According to HSE06, the N_O defect in Rb5LiO2Te (P4/mmm) has a (+/0) charge transition level above the VBM of 0.69 eV and a (+/0) charge transition level below the CBM of 1.26 eV.

According to r²SCAN with HSE06 band edges, the Fe_Be defect in chalcopyrite-type BeSiP2 has a (+/0) charge transition level above the VBM of 0.46 eV, a (+/0) charge transition level below the CBM of 1.41 eV, a (0/-) charge transition level above the VBM of 1.47 eV and a (0/-) charge transition level below the CBM of 0.40 eV.